[GGA-PBE] Cd3Sc, (0001)-cut slab, approximately 7 Å thick, with Zn on the outermost Cd sites: WF = 3.88 eV